First-principles data

Calculations on CoReGe in P-62m with PBEsol yield a DOS within ~0.2 eV of E$_F$ of 0.986 states/eV per atom, a spin polarization around the Fermi energy of -17.84 %, a polycrystalline shear modulus in the Voigt-Reuss-Hill approximation of 116.3 GPa, a modulus of elasticity (Hill average) of 304.7 GPa, a c$_{11}$ of 426.0 GPa and a c$_{12}$ of 200.1 GPa. With PBEsol, we obtain for BaMgSi in P63/mmc a DOS within ~0.2 eV of E$_F$ of 0.109 states/eV per atom, a polycrystalline shear modulus in the Voigt-Reuss-Hill approximation of 26.71 GPa, a modulus of elasticity (Hill average) of 64.43 GPa, a c$_{11}$ of 92.05 GPa, a c$_{12}$ of 23.10 GPa and a c$_{13}$ of 24.90 GPa. Calculations on PtFeO$_3$ in R-3 with PBEsol (remark: not the ground state) yield a DOS within ~0.2 eV of E$_F$ of 0.896 states/eV per atom and a maximum spin magnetic moment on a single atom of 3.452 μB. With LDA, we obtain for AgInAl5 in P4/mmm (on the lattice of AgInGa5) a DOS within ~0.2 eV of E$_F$ of 0.377 states/eV per atom. Calculations on Ba2Zn7In in P-4m2 with PBEsol yield a DOS within ~0.2 eV of E$_F$ of 0.675 states/eV per atom. With MS-B86bl, we obtain for SnTi$_3$ in Pm-3m (-2.4% biaxial strain in the (110) plane) a DOS within ~0.2 eV of E$_F$ of 1.295 states/eV per atom, a strain energy per atom of 16.97 meV/atom and an average in-plane stress (σ$_{xx}$ + σ$_{yy}$)/2 (tensile > 0) of -5.946 GPa. Calculations on PtReHf$_2$ in P4/mmm with HSE06 yield a DOS within ~0.2 eV of E$_F$ of 0.362 states/eV per atom, an average Fermi velocity of 5.604 10⁵ m/s, a Voigt-Reuss-Hill Poisson ratio ν$_{VRH}$ of 0.305, a v$_L$ (polycrystal) of 4.375 km/s, a polycrystalline transverse sound velocity of 2.316 km/s and a Debye temperature (elastic) of 295.4 K. With PBEsol, we obtain for Pt$_8$Zr in I4/mmm a DOS within ~0.2 eV of E$_F$ of 0.910 states/eV per atom. With PBEsol, we obtain for MnNF in Pmn2$_1$ (remark: doubtful: it relaxed to a cell whose proportions differ from the given one's by over 8%) a DOS within ~0.2 eV of E$_F$ of 0.533 states/eV per atom and a maximum spin magnetic moment on a single atom of 1.678 μB. With LDA, we obtain for Al$_5$Cr$_2$V$_2$ in Immm (+2% biaxial strain in the (001) plane) (remark: doubtful) a DOS within ~0.2 eV of E$_F$ of 0.778 states/eV per atom, a spin polarization around the Fermi energy of -3.85 % and a maximum spin magnetic moment on a single atom of 1.627 μB. With HSEsol, we obtain for InIr$_4$Sr$_2$Ge$_3$ in P-4m2 a DOS within ~0.2 eV of E$_F$ of 0.352 states/eV per atom. Calculations on MoHf$_4$ in R-3m with optPBE-vdW yield a DOS within ~0.2 eV of E$_F$ of 0.890 states/eV per atom. With PBEsol, we obtain for W$_3$Ge in Pm-3n a DOS within ~0.2 eV of E$_F$ of 0.464 states/eV per atom, a polycrystalline shear modulus in the Voigt-Reuss-Hill approximation of 131.9 GPa, a modulus of elasticity (Hill average) of 342.7 GPa, a c$_{11}$ of 517.0 GPa, a c$_{12}$ of 167.6 GPa and a c$_{44}$ of 109.2 GPa. Calculations on W with LDA yield a DOS within ~0.2 eV of E$_F$ of 0.476 states/eV per atom, an average Fermi velocity of 8.379 10⁵ m/s and an energy relative to the Pm-3n phase of -102.5 meV/atom. With PBEsol, we obtain for Co$_4$NbB$_2$ in Cmmm (spins ferromagnetic) a DOS within ~0.2 eV of E$_F$ of 1.024 states/eV per atom, a spin polarization around the Fermi energy of -16.14 % and a maximum spin magnetic moment on a single atom of 0.634 μB. With HSE06, we obtain for InAu$_6$Ag$_2$Sb in C2 a DOS within ~0.2 eV of E$_F$ of 0.216 states/eV per atom. Calculations on Co$_3$WNb in Cc with GAM yield a DOS within ~0.2 eV of E$_F$ of 0.916 states/eV per atom. With r²SCAN, we obtain for TaW3Cu2 in Cmmm a DOS within ~0.2 eV of E$_F$ of 0.658 states/eV per atom. Calculations on Ag$_4$Pd$_4$Mg in I4/mmm with r²SCAN yield a DOS within ~0.2 eV of E$_F$ of 0.313 states/eV per atom. Calculations on CrCo2PtN in P4/mmm with BEEF-vdW yield a DOS within ~0.2 eV of E$_F$ of 1.087 states/eV per atom, a spin polarization around the Fermi energy of 5.80 % and a maximum spin magnetic moment on a single atom of 2.094 μB. With PBEsol, we obtain for Bi$_2$NiCoIn$_2$ in R3m (on the lattice of In2CoNiSb2) a DOS within ~0.2 eV of E$_F$ of 0.418 states/eV per atom. With HSE06, we obtain for BaRuN3 in Cmcm (on the lattice of CaRuN3) a DOS within ~0.2 eV of E$_F$ of 0.252 states/eV per atom. Calculations on Cu$_2$ZrSb in P6$_3$/mmc with PBEsol yield a DOS within ~0.2 eV of E$_F$ of 0.561 states/eV per atom. With revTPSS, we obtain for CuLaO$_3$ in R-3c (-3% uniaxial strain along [0001]) a DOS within ~0.2 eV of E$_F$ of 0.267 states/eV per atom. Calculations on Ag$_2$Ni$_2$CoRh in Cm with PBEsol yield a DOS within ~0.2 eV of E$_F$ of 1.196 states/eV per atom, a spin polarization around the Fermi energy of -57.34 % and a maximum spin magnetic moment on a single atom of 1.851 μB. Calculations on Ag in Im-3m (+3.6% uniaxial strain along [001], other dimensions held) with r²SCAN+D3(BJ) yield a DOS within ~0.2 eV of E$_F$ of 0.270 states/eV per atom, an average Fermi velocity of 14.45 10⁵ m/s, a strain energy per atom of 4.386 meV/atom and a σ$_{uniaxial}$ (tensile > 0) of 2.880 GPa. Calculations on Nb2Fe3Mo in R-3m with r²SCAN yield a DOS within ~0.2 eV of E$_F$ of 1.254 states/eV per atom. With MS-PBEl, we obtain for AlRu$_4$Nb$_2$Ti in R-3m a DOS within ~0.2 eV of E$_F$ of 0.331 states/eV per atom. With rev-vdW-DF2, we obtain for Al$_2$B$_3$N$_4$As in Imm2 a DOS within ~0.2 eV of E$_F$ of 0.099 states/eV per atom. With HSE06, we obtain for Mo$_3$W$_2$Nb$_3$ in Immm (-1% biaxial strain in the (001) plane) a DOS within ~0.2 eV of E$_F$ of 0.389 states/eV per atom, a strain energy per atom of 4.474 meV/atom and an average in-plane stress (σ$_{xx}$ + σ$_{yy}$)/2 (tensile > 0) of -4.563 GPa. Calculations on Co$_4$TiGe$_3$ in I4/mmm (+1.2% biaxial strain in the (001) plane) with PBEsol yield a DOS within ~0.2 eV of E$_F$ of 0.866 states/eV per atom, a spin polarization around the Fermi energy of -43.79 %, a maximum spin magnetic moment on a single atom of 0.702 μB, a strain energy per atom of 2.137 meV/atom and an average in-plane stress (σ$_{xx}$ + σ$_{yy}$)/2 (tensile > 0) of 2.509 GPa. Calculations on CdAuHf$_4$C$_2$ in P-6m2 with WC yield a DOS within ~0.2 eV of E$_F$ of 0.556 states/eV per atom.